Relaxed structures from a DFT study of the reaction SiH2Cl2(g) + H* → SiH2Cl* + HCl(g) (exchange with a surface group; the molecule's Si atom gives one of its own H atoms to the leaving group, and takes the surface's) at a surface Sn atom next to Ge on H-covered Ge(001)-2×1

They can include metastable forms and reference structures, such as a clean host or a free molecule. Learned potentials proposed many of the starting structures, and made any amorphous part.

A slab (Cl2Ge111H50SiSn), relaxed in r2SCAN+rVV10 with the first 64 atoms held:
165
Lattice="16.001 0 0 0 16.001 0 0 0 27.5" pbc="T T F"
H 2 0.829 6
H 6 0.829 6
H 10.001 0.829 6
H 14.001 0.829 6
H 2 3.171 6
H 6 3.171 6
H 10.001 3.171 6
H 14.001 3.171 6
H 2 4.829 6
H 6 4.829 6
H 10.001 4.829 6
H 14.001 4.829 6
H 2 7.171 6
H 6 7.171 6
H 10.001 7.171 6
H 14.001 7.171 6
H 2 8.83 6
H 6 8.83 6
H 10.001 8.83 6
H 14.001 8.83 6
H 2 11.172 6
H 6 11.172 6
H 10.001 11.172 6
H 14.001 11.172 6
H 2 12.83 6
H 6 12.83 6
H 10.001 12.83 6
H 14.001 12.83 6
H 2 15.172 6
H 6 15.172 6
H 10.001 15.172 6
H 14.001 15.172 6
Ge 2 2 7
Ge 6 2 7
Ge 10.001 2 7
Ge 14.001 2 7
Ge 2 6 7
Ge 6 6 7
Ge 10.001 6 7
Ge 14.001 6 7
Ge 2 10.001 7
Ge 6 10.001 7
Ge 10.001 10.001 7
Ge 14.001 10.001 7
Ge 2 14.001 7
Ge 6 14.001 7
Ge 10.001 14.001 7
Ge 14.001 14.001 7
Ge 0 2 8.414
Ge 4 2 8.414
Ge 8.001 2 8.414
Ge 12.001 2 8.414
Ge 0 6 8.414
Ge 4 6 8.414
Ge 8.001 6 8.414
Ge 12.001 6 8.414
Ge 0 10.001 8.414
Ge 4 10.001 8.414
Ge 8.001 10.001 8.414
Ge 12.001 10.001 8.414
Ge 0 14.001 8.414
Ge 4 14.001 8.414
Ge 8.001 14.001 8.414
Ge 12.001 14.001 8.414
Ge 4.031 -0.001 9.819
Ge 7.969 0 9.82
Ge 12.039 -0.001 9.816
Ge 15.972 0 9.821
Ge 4.03 4 9.82
Ge 7.973 4.002 9.826
Ge 12.028 4.003 9.825
Ge 15.971 4 9.821
Ge 4.033 7.999 9.826
Ge 7.968 8 9.826
Ge 12.024 7.998 9.83
Ge 15.967 8 9.824
Ge 4.028 12.003 9.817
Ge 7.973 12 9.824
Ge 12.033 12.001 9.82
Ge 15.972 12.002 9.819
Ge 2.001 0 11.147
Ge 2 4.001 11.149
Ge 1.999 7.999 11.15
Ge 2 12.001 11.147
Ge 10.008 15.998 11.134
Ge 10.001 4.015 11.165
Ge 9.991 7.994 11.167
Ge 10.007 11.994 11.153
Ge 5.997 -0.001 11.314
Ge 14.004 -0.001 11.316
Ge 5.997 3.998 11.315
Ge 14.002 3.998 11.315
Ge 6.003 7.997 11.33
Ge 13.998 7.999 11.323
Ge 5.995 12.008 11.308
Ge 14.004 12.004 11.313
Ge 2.002 1.999 12.51
Ge 10.012 1.993 12.495
Ge 1.999 6 12.516
Ge 1.998 10.001 12.509
Ge 10.002 9.997 12.527
Ge 2.001 14.001 12.51
Ge 10.005 14.003 12.503
Ge 9.98 6.008 12.56
Ge 5.998 1.996 12.774
Ge 14.004 1.998 12.776
Ge 5.989 5.986 12.79
Ge 13.999 5.993 12.78
Ge 5.987 10.016 12.768
Ge 14.004 10.009 12.774
Ge 6 14.003 12.777
Ge 14.003 14.001 12.777
Ge 8.126 1.972 14.038
Ge 0.118 1.999 14.066
Ge 3.883 1.999 14.07
Ge 11.888 1.996 14.062
Ge 8.079 5.929 14.118
Ge 0.114 5.998 14.07
Ge 3.876 5.997 14.082
Ge 11.893 5.997 14.089
Ge 0.116 10.003 14.067
Ge 3.879 10.003 14.069
Ge 11.898 10.003 14.076
Ge 8.093 10.074 14.052
Ge 0.118 14.001 14.068
Ge 3.883 14 14.07
Ge 8.121 14.023 14.059
Ge 11.886 14.003 14.065
Ge 0.752 0 15.329
Ge 3.248 0 15.33
Ge 8.758 0.003 15.321
Ge 11.251 0 15.327
Ge 8.757 3.926 15.329
Ge 0.746 3.997 15.33
Ge 3.24 3.993 15.337
Ge 11.249 3.985 15.335
Ge 0.749 8.002 15.327
Ge 3.245 8.005 15.333
Ge 0.751 12.002 15.33
Ge 3.246 12.002 15.331
Ge 8.753 12.043 15.319
Ge 11.248 12.007 15.329
Ge 11.394 8.006 15.394
Sn 8.732 8.029 15.536
H 0.215 -0.001 16.771
H 3.783 -0.001 16.773
H 8.21 0.011 16.759
H 11.788 0.002 16.769
H 8.221 3.849 16.763
H 0.208 3.993 16.772
H 3.765 3.984 16.782
H 11.78 3.969 16.78
H 0.212 8.004 16.769
H 3.775 8.016 16.778
H 12.071 8.013 16.775
H 0.214 12.001 16.772
H 3.782 12.001 16.773
H 8.211 12.022 16.76
H 11.776 12.014 16.774
H 8.123 8.181 17.137
Cl 6.127 5.8 17.765
Cl 9.341 5.798 18.799
Si 7.409 6.254 19.292
H 7.319 7.696 19.567
H 7.036 5.426 20.452

A slab (Cl2Ge111H50SiSn), relaxed in r2SCAN+rVV10 with the first 64 atoms held:
165
Lattice="16.001 0 0 0 16.001 0 0 0 27.5" pbc="T T F"
H 2 0.829 6
H 6 0.829 6
H 10.001 0.829 6
H 14.001 0.829 6
H 2 3.171 6
H 6 3.171 6
H 10.001 3.171 6
H 14.001 3.171 6
H 2 4.829 6
H 6 4.829 6
H 10.001 4.829 6
H 14.001 4.829 6
H 2 7.171 6
H 6 7.171 6
H 10.001 7.171 6
H 14.001 7.171 6
H 2 8.83 6
H 6 8.83 6
H 10.001 8.83 6
H 14.001 8.83 6
H 2 11.172 6
H 6 11.172 6
H 10.001 11.172 6
H 14.001 11.172 6
H 2 12.83 6
H 6 12.83 6
H 10.001 12.83 6
H 14.001 12.83 6
H 2 15.172 6
H 6 15.172 6
H 10.001 15.172 6
H 14.001 15.172 6
Ge 2 2 7
Ge 6 2 7
Ge 10.001 2 7
Ge 14.001 2 7
Ge 2 6 7
Ge 6 6 7
Ge 10.001 6 7
Ge 14.001 6 7
Ge 2 10.001 7
Ge 6 10.001 7
Ge 10.001 10.001 7
Ge 14.001 10.001 7
Ge 2 14.001 7
Ge 6 14.001 7
Ge 10.001 14.001 7
Ge 14.001 14.001 7
Ge 0 2 8.414
Ge 4 2 8.414
Ge 8.001 2 8.414
Ge 12.001 2 8.414
Ge 0 6 8.414
Ge 4 6 8.414
Ge 8.001 6 8.414
Ge 12.001 6 8.414
Ge 0 10.001 8.414
Ge 4 10.001 8.414
Ge 8.001 10.001 8.414
Ge 12.001 10.001 8.414
Ge 0 14.001 8.414
Ge 4 14.001 8.414
Ge 8.001 14.001 8.414
Ge 12.001 14.001 8.414
Ge 4.032 0 9.821
Ge 7.969 0 9.821
Ge 12.036 0 9.819
Ge 15.972 0 9.821
Ge 4.029 3.998 9.82
Ge 7.973 4.002 9.825
Ge 12.03 4.001 9.824
Ge 15.971 4 9.82
Ge 4.033 8 9.826
Ge 7.969 8 9.825
Ge 12.026 8 9.829
Ge 15.968 8 9.823
Ge 4.028 12.003 9.819
Ge 7.972 12 9.824
Ge 12.031 12 9.822
Ge 15.971 12.002 9.819
Ge 2.001 0 11.149
Ge 10.004 -0.001 11.14
Ge 2 4 11.148
Ge 1.999 8 11.149
Ge 2 12.001 11.148
Ge 10.002 4.01 11.161
Ge 9.993 7.998 11.164
Ge 10.003 11.993 11.156
Ge 5.999 0.001 11.318
Ge 14.004 -0.001 11.317
Ge 5.997 3.995 11.313
Ge 14.003 3.998 11.315
Ge 6.003 8 11.328
Ge 13.999 8 11.323
Ge 5.996 12.008 11.311
Ge 14.004 12.004 11.313
Ge 2.001 2 12.512
Ge 10.003 1.996 12.504
Ge 1.997 6 12.512
Ge 9.994 6.006 12.544
Ge 1.997 10.001 12.511
Ge 9.994 9.996 12.533
Ge 2.001 14.001 12.512
Ge 10.005 14.003 12.506
Ge 6.001 1.998 12.781
Ge 14.004 1.998 12.777
Ge 5.991 5.986 12.78
Ge 14.003 5.993 12.779
Ge 5.988 10.015 12.773
Ge 14.004 10.009 12.775
Ge 6 14.004 12.78
Ge 14.004 14.001 12.778
Ge 0.118 2 14.07
Ge 3.883 2 14.072
Ge 8.123 1.98 14.063
Ge 11.886 1.996 14.06
Ge 8.092 5.931 14.087
Ge 0.116 5.999 14.071
Ge 3.877 5.997 14.072
Ge 11.897 5.995 14.085
Ge 0.116 10.002 14.071
Ge 3.878 10.003 14.071
Ge 11.896 10.004 14.072
Ge 8.09 10.068 14.071
Ge 0.118 14.001 14.07
Ge 3.883 14.001 14.072
Ge 8.122 14.023 14.062
Ge 11.886 14.003 14.067
Ge 0.752 0 15.332
Ge 3.247 0 15.333
Ge 8.761 0 15.331
Ge 11.255 0.001 15.329
Ge 0.749 3.999 15.333
Ge 3.244 3.998 15.334
Ge 8.761 3.951 15.339
Ge 11.259 3.985 15.336
Ge 0.749 8.001 15.331
Ge 3.246 8.001 15.33
Ge 0.75 12.002 15.332
Ge 3.245 12.002 15.333
Ge 8.754 12.044 15.327
Ge 11.25 12.006 15.331
Ge 11.394 8.005 15.384
Sn 8.727 8.007 15.541
H 12.105 8.019 16.748
H 0.215 -0.001 16.773
H 3.783 0 16.775
H 8.219 0 16.77
H 11.794 0.003 16.77
H 0.212 3.998 16.775
H 3.781 4.001 16.776
H 8.22 3.951 16.779
H 11.806 3.956 16.772
H 0.213 8.001 16.773
H 3.783 8.002 16.772
H 0.213 12.001 16.774
H 3.782 12.001 16.775
H 8.216 12.032 16.769
H 11.782 12.01 16.775
H 8.089 8.045 17.138
Cl 10.249 5.999 18.657
H 10.347 8.876 18.656
Si 10.781 7.771 19.529
Cl 12.807 7.859 19.749
H 10.162 7.826 20.864

A slab (ClGe111H49SiSn), relaxed in r2SCAN+rVV10 with the first 64 atoms held:
163
Lattice="16.001 0 0 0 16.001 0 0 0 27.5" pbc="T T F"
H 2 0.829 6
H 6 0.829 6
H 10.001 0.829 6
H 14.001 0.829 6
H 2 3.171 6
H 6 3.171 6
H 10.001 3.171 6
H 14.001 3.171 6
H 2 4.829 6
H 6 4.829 6
H 10.001 4.829 6
H 14.001 4.829 6
H 2 7.171 6
H 6 7.171 6
H 10.001 7.171 6
H 14.001 7.171 6
H 2 8.83 6
H 6 8.83 6
H 10.001 8.83 6
H 14.001 8.83 6
H 2 11.172 6
H 6 11.172 6
H 10.001 11.172 6
H 14.001 11.172 6
H 2 12.83 6
H 6 12.83 6
H 10.001 12.83 6
H 14.001 12.83 6
H 2 15.172 6
H 6 15.172 6
H 10.001 15.172 6
H 14.001 15.172 6
Ge 2 2 7
Ge 6 2 7
Ge 10.001 2 7
Ge 14.001 2 7
Ge 2 6 7
Ge 6 6 7
Ge 10.001 6 7
Ge 14.001 6 7
Ge 2 10.001 7
Ge 6 10.001 7
Ge 10.001 10.001 7
Ge 14.001 10.001 7
Ge 2 14.001 7
Ge 6 14.001 7
Ge 10.001 14.001 7
Ge 14.001 14.001 7
Ge 0 2 8.414
Ge 4 2 8.414
Ge 8.001 2 8.414
Ge 12.001 2 8.414
Ge 0 6 8.414
Ge 4 6 8.414
Ge 8.001 6 8.414
Ge 12.001 6 8.414
Ge 0 10.001 8.414
Ge 4 10.001 8.414
Ge 8.001 10.001 8.414
Ge 12.001 10.001 8.414
Ge 0 14.001 8.414
Ge 4 14.001 8.414
Ge 8.001 14.001 8.414
Ge 12.001 14.001 8.414
Ge 4.031 0 9.821
Ge 7.97 0 9.821
Ge 12.036 0 9.819
Ge 15.971 0 9.822
Ge 4.028 3.998 9.818
Ge 7.973 4.001 9.824
Ge 12.031 4.001 9.823
Ge 15.971 3.999 9.819
Ge 4.032 8 9.825
Ge 7.969 8.001 9.825
Ge 12.026 8 9.828
Ge 15.966 8.001 9.823
Ge 4.029 12.002 9.819
Ge 7.974 12 9.825
Ge 12.032 12 9.823
Ge 15.971 12.002 9.82
Ge 2.001 0 11.149
Ge 10.005 -0.001 11.142
Ge 1.999 3.999 11.148
Ge 1.998 8.001 11.148
Ge 2 12.002 11.148
Ge 10.003 4.008 11.159
Ge 9.994 8.002 11.163
Ge 10.005 11.993 11.158
Ge 5.998 0 11.316
Ge 14.003 -0.001 11.32
Ge 5.996 3.993 11.31
Ge 14.004 3.996 11.314
Ge 6.002 8.002 11.325
Ge 13.998 8.001 11.324
Ge 5.997 12.007 11.311
Ge 14.004 12.005 11.314
Ge 2.002 2 12.513
Ge 10.005 1.996 12.506
Ge 1.995 6 12.509
Ge 9.997 6.007 12.537
Ge 1.998 10.002 12.511
Ge 9.999 9.996 12.537
Ge 2.001 14.001 12.512
Ge 10.006 14.003 12.507
Ge 6 1.997 12.779
Ge 14.004 1.999 12.781
Ge 5.986 5.987 12.771
Ge 14.003 5.991 12.776
Ge 5.989 10.014 12.774
Ge 14.003 10.01 12.777
Ge 6 14.004 12.779
Ge 14.002 14.001 12.782
Ge 0.12 2 14.072
Ge 3.884 2 14.073
Ge 8.122 1.975 14.06
Ge 11.885 1.996 14.069
Ge 8.086 5.929 14.071
Ge 0.116 5.998 14.07
Ge 3.876 5.998 14.067
Ge 11.896 5.997 14.079
Ge 0.117 10.004 14.07
Ge 3.879 10.004 14.07
Ge 11.897 10.007 14.082
Ge 8.093 10.066 14.072
Ge 0.119 14.001 14.071
Ge 3.884 14.001 14.072
Ge 8.121 14.019 14.06
Ge 11.884 13.998 14.072
Ge 0.753 0 15.333
Ge 3.248 0 15.333
Ge 0.753 4 15.334
Ge 3.249 4.001 15.333
Ge 8.753 3.953 15.327
Ge 11.249 3.992 15.333
Ge 0.749 8.001 15.327
Ge 3.245 8.001 15.326
Ge 0.752 12.002 15.334
Ge 3.247 12.003 15.334
Ge 8.747 12.043 15.333
Ge 11.243 12.005 15.344
Ge 8.758 15.998 15.33
Ge 11.252 15.999 15.333
Ge 11.392 8 15.386
Sn 8.724 7.995 15.541
H 0.217 -0.001 16.774
H 3.784 0.001 16.775
H 11.787 0.001 16.775
H 0.217 4 16.776
H 3.795 4.016 16.773
H 8.212 3.962 16.768
H 11.776 3.988 16.779
H 0.217 8.001 16.771
H 3.777 7.999 16.77
H 12.074 7.996 16.765
H 0.215 12.001 16.775
H 3.786 12 16.776
H 8.198 12.04 16.769
H 11.774 12.013 16.787
H 8.214 15.999 16.768
Si 7.896 8.138 17.972
H 6.482 8.579 18.053
H 8.045 6.859 18.708
Cl 9.056 9.56 18.924
